Fr5OsO6 (C2/m) | r2SCAN meta-GGA | mean Bader charge (Fr) 0.84 e | mean Bader charge (Os) 2.70 e | mean Bader charge (O) -1.15 e